Calculated properties

When La₃ScO₆ (space group Cmc2₁, no. 36) is calculated with r2SCAN meta-GGA, the u_rms(O) along a at 298 K is 0.097 Å, the O rms displacement from equilibrium along b, ⟨u_b²⟩^(1/2), at 298 K is 0.092 Å and the root mean square atomic displacement (O, ∥ c, 298 K) is 0.088 Å.

We ran r2SCAN meta-GGA on BeB₂C₂ (space group Pmmn, no. 59) and found that its u_rms(C) along a at 298 K is 0.050 Å, its C rms displacement from equilibrium along b, ⟨u_b²⟩^(1/2), at 298 K is 0.074 Å and its root mean square atomic displacement (C, ∥ c, 298 K) is 0.050 Å.